1. CsAuHgTeSe [Pmma], 2 + 2 superlattice: PET-OMat-S (machine-learned potential) formation energy -0.53 eV/atom
2. Hf4MnFe3 [P4/mmm]: MACE-MPA-0 (machine-learned potential) formation energy -0.30 eV/atom
3. trigonal Ir3Si2 [P-3m1]: r2SCAN-L (remark: doubtful: it includes the strain energy of another functional's geometry) formation energy -0.56 eV/atom
4. tetragonal GeP: HSE (remark: doubtful: it includes the strain energy of another functional's geometry) formation energy 0.10 eV/atom [observed: GeP (C2/m): formation enthalpy -21 kJ/mol (298.15 K)]
5. hexagonal GaMgPt [P63/mmc]: BEEF-vdW formation energy -0.66 eV/atom
6. orthorhombic Ba4GaHg3 [Pmm2]: GGA-PBEsol formation energy -0.48 eV/atom
7. monoclinic Na2RhSbSe4 [P2/m], periodic 1/1 multilayer: r²SCAN formation energy -0.70 eV/atom
8. tetragonal PTa [I41md]: DFT-LDA (remark: doubtful: it includes the strain energy of another functional's geometry) formation energy -1.03 eV/atom
9. cubic Cr3Cu [Pm-3n]: HSE (remark: doubtful: it includes the strain energy of another functional's geometry) formation energy 1.19 eV/atom
10. tetragonal S2SeTeZn4 [P-4m2]: HSE formation energy -0.80 eV/atom
11. orthorhombic CoGeNb [Pnma]: BEEF-vdW (remark: doubtful: it includes the strain energy of another functional's geometry) formation energy -0.43 eV/atom
12. tetragonal Ga2O8PV [P-4], periodic 2/2 multilayer: HSE formation energy -2.28 eV/atom
13. monoclinic BiSe3Sn [P21/m]: r2SCAN+rVV10 formation energy -0.39 eV/atom
14. orthorhombic AsPZn [I212121]: PET-OMAD-S (machine-learned potential) formation energy -0.09 eV/atom
15. trigonal Cu2InSn [P-3m1], periodic 2/2 multilayer: GGA-PBEsol formation energy -0.02 eV/atom
16. InAsSSe2 [P3m1]: r2SCAN+rVV10 formation energy -0.40 eV/atom
17. Y3ZrIr2Rh2 [P4mm], 2 + 2 superlattice: r²SCAN formation energy -0.92 eV/atom
18. rhombohedral Fe3WZr2 [R-3m]: PET-OMat-S (machine-learned potential) formation energy -0.19 eV/atom
19. tetragonal Co2SiZn [P4/mmm]: PET-OMat-S (machine-learned potential) formation energy -0.38 eV/atom
20. trigonal SSe2Sn2TeZn2 [P3m1], periodic 2/2 multilayer: rev-vdW-DF2 formation energy -0.38 eV/atom
21. trigonal BiSnTl [P3m1]: PET-OMAD-S (machine-learned potential) formation energy 0.02 eV/atom
22. Sr2Mg4CuAu [C2/m], 2 + 2 superlattice: DFT-LDA (remark: doubtful: it includes the strain energy of another functional's geometry) formation energy -0.28 eV/atom
23. trigonal GdLuO3 [P-3m1], periodic 2/2 multilayer: MACE-MPA-0 (machine-learned potential) formation energy -3.67 eV/atom
24. hexagonal CInOY [P63mc]: DFT-LDA (remark: doubtful: it includes the strain energy of another functional's geometry) formation energy -1.29 eV/atom